Computed values

* NbCrO4 (space group I-4m2, tetragonal): r2SCAN+U per-atom electron population of the occupied Cr(3d) states 4.0, mean energy of the filled chromium 3d states measured from the valence band edge -2.56 eV, per-atom electron population of the occupied Nb(4d) states 2.5, mean energy of the filled niobium 4d states measured from the valence band edge -5.36 eV, per-atom electron population of the occupied O(2p) states 4.9, mean energy of the filled oxygen 2p states measured from the valence band edge -3.92 eV
* NpRhRbS3 (space group P2_1/m, monoclinic): r2SCAN+rVV10 per-atom electron population of the occupied Rb(4p) states 6.0, occupied Rb 4p band centre relative to E_F -11.34 eV, per-atom electron population of the occupied Rh(4d) states 8.1, occupied Rh 4d band centre relative to E_F -2.74 eV, per-atom electron population of the occupied Np(6d) states 2.3, per-atom electron population of the occupied Np(5f) states 4.0
* ScBiNa2S4 (space group P2/m, monoclinic): r2SCAN meta-GGA per-atom electron population of the occupied Bi(6s) states 2.0, mean energy of the filled bismuth 6s states measured from the valence band edge -9.71 eV, per-atom electron population of the occupied Bi(6p) states 2.1, per-atom electron population of the occupied Sc(3d) states 1.5, per-atom electron population of the occupied S(3p) states 4.9, mean energy of the filled sulfur 3p states measured from the valence band edge -2.20 eV
* Al4InCuSe8 (space group C2, monoclinic): r2SCAN meta-GGA per-atom electron population of the occupied Se(4p) states 4.6, mean energy of the filled selenium 4p states measured from the valence band edge -3.14 eV
* Ti6Bi2N (space group P-3m1): r2SCAN meta-GGA per-atom electron population of the occupied Ti(3d) states 2.9, occupied Ti 3d band centre relative to E_F -1.46 eV, per-atom electron population of the occupied Bi(6s) states 1.6, occupied Bi 6s band centre relative to E_F -12.20 eV, per-atom electron population of the occupied Bi(6p) states 3.8, occupied Bi 6p band centre relative to E_F -3.98 eV
* Zn2Ir3Ti (space group Cmmm, orthorhombic): r2SCAN meta-GGA per-atom electron population of the occupied Ti(3d) states 2.8, occupied Ti 3d band centre relative to E_F -2.98 eV, per-atom electron population of the occupied Ir(5d) states 8.2, occupied Ir 5d band centre relative to E_F -2.88 eV, per-atom electron population of the occupied Zn(3d) states 10, occupied Zn 3d band centre relative to E_F -7.06 eV
* Ba2SrPoO6 (space group R-3): r2SCAN meta-GGA per-atom electron population of the occupied Ba(5p) states 5.9, mean energy of the filled barium 5p states measured from the valence band edge -10.57 eV, per-atom electron population of the occupied Po(6p) states 1.3, mean energy of the filled polonium 6p states measured from the valence band edge -3.93 eV, per-atom electron population of the occupied O(2p) states 5.2, mean energy of the filled oxygen 2p states measured from the valence band edge -1.30 eV
* In(NH3)F3 (space group Aem2): r2SCAN+rVV10 per-atom electron population of the occupied H(1s) states 0.4, mean energy of the filled hydrogen 1s states measured from the valence band edge -4.88 eV, per-atom electron population of the occupied F(2p) states 5.7, mean energy of the filled fluorine 2p states measured from the valence band edge -1.52 eV
* SrNiAuP (space group P4/nmm): r2SCAN meta-GGA per-atom electron population of the occupied Ni(3d) states 8.9, occupied Ni 3d band centre relative to E_F -2.40 eV, per-atom electron population of the occupied Au(5d) states 9.8, occupied Au 5d band centre relative to E_F -4.47 eV, per-atom electron population of the occupied P(3p) states 4.2, occupied P 3p band centre relative to E_F -3.93 eV
* BaLaNpO6 (space group P-31c): r2SCAN meta-GGA per-atom electron population of the occupied Np(6d) states 1.7, mean energy of the filled neptunium 6d states measured from the valence band edge -2.99 eV, per-atom electron population of the occupied Np(5f) states 3.5, mean energy of the filled neptunium 5f states measured from the valence band edge -1.83 eV, per-atom electron population of the occupied O(2p) states 4.6, mean energy of the filled oxygen 2p states measured from the valence band edge -1.79 eV
* VAgTlI6 (space group C2, monoclinic): r2SCAN+U+rVV10 per-atom electron population of the occupied Tl(6s) states 1.9, mean energy of the filled thallium 6s states measured from the valence band edge -4.42 eV, per-atom electron population of the occupied Tl(6p) states 1.0, per-atom electron population of the occupied Ag(4d) states 9.7, mean energy of the filled silver 4d states measured from the valence band edge -3.68 eV, per-atom electron population of the occupied V(3d) states 3.6
* Mg3Rh3Bi (space group R-3m): r2SCAN meta-GGA per-atom electron population of the occupied Rh(4d) states 8.8, occupied Rh 4d band centre relative to E_F -2.57 eV, per-atom electron population of the occupied Bi(6s) states 1.7, occupied Bi 6s band centre relative to E_F -12.37 eV, per-atom electron population of the occupied Bi(6p) states 3.6, occupied Bi 6p band centre relative to E_F -4.41 eV
* IrLaCa2 (space group Cmcm, orthorhombic): r2SCAN+rVV10 per-atom electron population of the occupied La(5d) states 2.5, occupied La 5d band centre relative to E_F -1.88 eV, per-atom electron population of the occupied La(4f) states 0.2, occupied La 4f band centre relative to E_F -2.19 eV, per-atom electron population of the occupied Ir(5d) states 8.4, occupied Ir 5d band centre relative to E_F -2.47 eV
* Ba6P3S (space group P21/c): r2SCAN+rVV10 per-atom electron population of the occupied Ba(5p) states 6.0, occupied Ba 5p band centre relative to E_F -14.22 eV, per-atom electron population of the occupied P(3p) states 4.9, occupied P 3p band centre relative to E_F -1.92 eV, per-atom electron population of the occupied S(3p) states 5.5, occupied S 3p band centre relative to E_F -3.78 eV
* CaV2Ga4 (space group I4/mmm): r2SCAN meta-GGA per-atom electron population of the occupied V(3d) states 4.0, occupied V 3d band centre relative to E_F -1.50 eV, per-atom electron population of the occupied Ga(4s) states 1.1, occupied Ga 4s band centre relative to E_F -6.90 eV, per-atom electron population of the occupied Ga(4p) states 2.4, occupied Ga 4p band centre relative to E_F -3.24 eV
* hexagonal EuO3H3: r2SCAN meta-GGA per-atom electron population of the occupied Eu(5d) states 1.1, mean energy of the filled europium 5d states measured from the valence band edge -3.10 eV, per-atom electron population of the occupied Eu(4f) states 6.1, mean energy of the filled europium 4f states measured from the valence band edge -0.98 eV, per-atom electron population of the occupied O(2p) states 4.9, mean energy of the filled oxygen 2p states measured from the valence band edge -2.66 eV